At the rev-vdW-DF2 level, S<sub>2</sub>Se<sub>4</sub>TaZr<sub>2</sub> (P3m1, no. 156) shows a formation energy per atom of -1.14 eV per atom.
At the r2SCAN meta-GGA level, C<sub>4</sub>SiTi<sub>2</sub>V (P3m1, no. 156) shows a formation energy per atom of -0.22 eV per atom.
At the SevenNet-l3i5 (machine-learned potential) level, AgAu<sub>2</sub>Sb (P4/mmm, no. 123) shows a formation energy per atom of 0.07 eV per atom.
At the r2SCAN meta-GGA level, Ga<sub>5</sub>Hf<sub>3</sub> (Pmmm, no. 47) shows a formation energy per atom of -0.47 eV per atom.
According to GGA-PBEsol, Br<sub>4</sub>CaNa<sub>2</sub> (I4/mmm, no. 139) has a formation energy per atom of -1.75 eV per atom.
At the DFT-LDA level, MgY2GaO (P4/mmm) shows a formation energy per atom of -1.49 eV per atom.
According to GGA-PBEsol, BaSrBiSbO6 (F-43m) has a formation energy per atom of -2.11 eV per atom.
At the r²SCAN+D3(BJ) level, NbRe<sub>3</sub>Se<sub>6</sub>Te<sub>2</sub> (P3m1, no. 156) shows a formation energy per atom of -0.27 eV per atom.